compound  functional  remark  result
melt-quenched amorphous SiO2-B2O3 (molar ratio 80.2:19.8)  r2SCAN+rVV10  a learned potential made the glass  density 2.129 g/cm³; Young's modulus 51.213 GPa; mean coordination of the cations 3.653; mean bond length 1.551 Å; formation energy -2.836 eV/atom
melt-quenched amorphous Se75S16Ge9  r2SCAN+rVV10  a learned potential made the glass  harmonic heat capacity (100 K) 0.237 J/(g K); harmonic heat capacity (150 K) 0.284 J/(g K); harmonic heat capacity (200 K) 0.308 J/(g K); harmonic heat capacity (250 K) 0.322 J/(g K); harmonic heat capacity (300 K) 0.330 J/(g K); harmonic heat capacity (400 K) 0.339 J/(g K)